DFT results

Formula	Symmetry	System	Theory	Result
Mg2CdZnO4	P-4m2	-	DFT (PBEsol)	lowest optical phonon frequency at Γ (imaginary shown as negative) 76.20 cm⁻¹; relative permittivity ε$_{r}$ (electronic contribution, averaged over directions) 4.192; mean phonon thermal conductivity κ$_{ph}$ at a temperature of 300 K 20.75 W/(m·K); basal-plane (⊥ c) lattice thermal conductivity at T = 300 K 25.92 W/(m·K); κ$_{L}$ along the c axis at 300 K 10.43 W/(m·K); average lattice thermal conductivity of the isotopically pure crystal at 300 K 22.02 W/(m·K)
Cd$_{5}$HgS$_{2}$Te$_{4}$	P3m1	-	Stillinger-Weber (force field)	lowest optical phonon frequency at Γ (imaginary shown as negative) 26.45 cm⁻¹
Mg$_{2}$SnTe$_{2}$Se$_{2}$	P2	under an applied pressure of 6 GPa	DFT (PBEsol)	lowest optical phonon frequency at Γ (imaginary shown as negative) 40.77 cm⁻¹
ordered InTe$_{0.25}$Se$_{0.5}$S$_{0.25}$	Cm	-	PET-MAD-S 1.6+D3(BJ) (machine-learned potential)	lowest optical phonon frequency at Γ (imaginary shown as negative) 36.80 cm⁻¹
Sn$_{2}$Pb$_{2}$CGe$_{3}$	Pmm2	-	DFT (PBEsol)	lowest optical phonon frequency at Γ (imaginary shown as negative) 28.61 cm⁻¹
Heusler Co$_{2}$MnSn	-	-	r2SCAN meta-GGA	lowest optical phonon frequency at Γ (imaginary shown as negative) 209.1 cm⁻¹
SrSnN$_{2}$O$_{8}$	C2/m	-	r2SCAN meta-GGA	lowest optical phonon frequency at Γ (imaginary shown as negative) -113.5 cm⁻¹; relative permittivity ε$_{r}$ (electronic contribution, averaged over directions) 3.206; directionally averaged long-wavelength refractive index 1.791
HfTi$_{2}$N$_{2}$	Immm	-	DFT (PBEsol)	lowest optical phonon frequency at Γ (imaginary shown as negative) 158.7 cm⁻¹